DFT results

ClF5O2W2 (space group C2/m) was studied in hybrid DFT (HSE06) (remark: doubtful: it includes the strain energy of another functional's geometry), where its excess enthalpy over a mechanical mixture of Cmcm WOF3 and Cmcm WOCl3 equals 48.78 meV/atom. Cl3F3O2W2 (space group Pm) was studied in optPBE-vdW (remark: doubtful: the cell and its end members may not have kept one structure), where its excess enthalpy over a mechanical mixture of Cmcm WOF3 and Cmcm WOCl3 equals -45.97 meV/atom. Cl5FO2W2 (space group C2/m) was studied in rVV10 (remark: doubtful: the cell and its end members may not have kept one structure), where its excess enthalpy over a mechanical mixture of Cmcm WOF3 and Cmcm WOCl3 equals -30.16 meV/atom.